First-principles data

Task: estimate the r2SCAN result for Fe3Ni (space group Fm-3m).
Answer: ρ 8.12 g cm⁻³, ΔE vs. competing phases 27 meV atom⁻¹, atomisation energy per atom 4.70 eV per atom and density of states at the Fermi level 0.69 per eV per atom

Task: estimate the G₀W₀@r2SCAN result for TiCs<sub>4</sub>O<sub>4</sub> (space group P-1) (start: r²SCAN).
Answer: minimum direct band gap E<sub>g</sub> (G0W0 on r2SCAN) 4.64 eV and difference between the direct and fundamental band gaps (G0W0 from r2SCAN) 0.10 eV

Task: estimate the r2SCAN result for AlCu<sub>4</sub>S<sub>5</sub> (space group I-4).
Answer: ρ 4.13 g cm⁻³, ΔE vs. competing phases 7 meV atom⁻¹, atomisation energy per atom 3.96 eV per atom and density of states at the Fermi level 0.59 per eV per atom

Q: What does r2SCAN+rVV10 give for MgRb<sub>2</sub>Br<sub>4</sub> (space group I4/mmm)?
A: The ρ is 3.66 g cm⁻³, the ΔE vs. competing phases is 8 meV atom⁻¹ and the atomisation energy per atom is 3.21 eV per atom.

Q: What does r2SCAN give for ZnRuTcTi (space group F-43m)?
A: The formation energy from the elements is -0.20 eV per atom.

Task: estimate the Boltzmann equation in r2SCAN+U result for BeCoCr4O8 (space group F-43m) (temperature: 300) (remark: without scattering by spins).
Answer: mean phonon thermal conductivity κ<sub>ph</sub> at 300 K calculated using r2SCAN with a Hubbard U correction 21.2 W/(m K), minimum over directions of the lattice thermal conductivity κ<sub>l</sub> at 300 K from Boltzmann transport using r2SCAN with a Hubbard U correction 21.21 W/(m K) and ratio of κ<sub>ph</sub> along the most conductive direction to that along the least conductive (300 K, Boltzmann equation, r²SCAN+U) 1.00

Task: estimate the r2SCAN+rVV10 result for CaSb<sub>2</sub>Te<sub>4</sub> (space group R-3m).
Answer: formation energy from the elements -0.60 eV per atom

Q: What does HSE06 give for AlZnGe<sub>5</sub>P<sub>3</sub> (space group Imm2)?
A: The calculated E<sub>g</sub>^dir is 0.39 eV.

Q: What does r2SCAN give for CoFeHf<sub>2</sub> (space group Fm-3m)?
A: The highest magnetic moment on any atom is 1.26 μB, the magnetisation μ<sub>0M</sub> is 0.22 T, the abs((N_↑ − N_↓)/(N_↑ + N_↓)) at E<sub>F</sub> is 49 % and the E(lowest non-FM order) − E(FM) is 42 meV per magnetic atom.

Task: estimate the r2SCAN+rVV10 result for Sn<sub>2</sub>Sr<sub>3</sub>O<sub>5</sub>S<sub>2</sub> (space group I4/mmm).
Answer: splitting between the lowest and next conduction bands at the conduction band minimum 2.09 eV, closest approach in energy of the top valence band to the next lower band around the VBM 0.00 eV, m<sub>h</sub>* along the lightest direction 0.81 m₀, abs(E<sub>v</sub>↑ − E<sub>v</sub>↓) 0.00 eV and splitting between the top two valence bands at the VBM 0.00 eV

Task: estimate the r2SCAN result for Ti<sub>2</sub>DyLaO<sub>5</sub>S<sub>2</sub> (space group C2/m) (remark: 4f moments left out).
Answer: net magnetization 0.00 μ_B/atom

Q: What does r2SCAN+rVV10 give for Be<sub>3</sub>MgSe<sub>4</sub> (space group I-42m)?
A: The rigidity modulus is 39 GPa and the elastic modulus is 99 GPa.

Task: estimate the Boltzmann equation in PET-OMat, on a structure that the potential relaxed and DFT didn't result for NiZn<sub>2</sub>SeO<sub>6</sub> (space group R3) (temperature: 300).
Answer: Tr(κ<sub>L</sub>)/3 at 300 K (BTE, ML interatomic potential) 3.51 W/(m K), MLIP-BTE lattice thermal conductivity κ<sub>L</sub> in the best-conducting direction at 300 K 3.93 W/(m K), lattice contribution to the thermal conductivity at 300 K, minimized over direction (Boltzmann equation, ML interatomic potential) 2.66 W/(m K), ratio of maximum to minimum directional lattice thermal conductivity at 300 K from the Boltzmann transport equation with a machine learning interatomic potential 1.48, MLIP-BTE average κ<sub>lat</sub> at 300 K with no isotope scattering 3.55 W/(m K) and MLIP-BTE average phonon linewidth normalized by frequency at 300 K 3.27 %

Task: estimate the r2SCAN result for luzonite-type Ga<sub>3</sub>InP<sub>4</sub>.
Answer: ρ 4.31 g cm⁻³, ΔE vs. competing phases 25 meV atom⁻¹ and atomisation energy per atom 3.52 eV per atom

Q: What does r2SCAN give for GaInLiAsS<sub>2</sub> (space group Imm2)?
A: The rigidity modulus is 25 GPa and the elastic modulus is 65 GPa.

Task: estimate the r2SCAN, quasi-harmonic to first order result for ScVCrSn (space group F-43m).
Answer: r²SCAN orientation-averaged coefficient of linear thermal expansion at 300 K 11.8 ppm/K, r²SCAN mean coefficient of linear thermal expansion (CLTE) between 300 and 1000 K 12.3 ppm/K, average Grüneisen parameter at 300 K (r2SCAN) 1.54 and thermal pressure coefficient αK_T at 300 K calculated with r²SCAN 3.28 MPa/K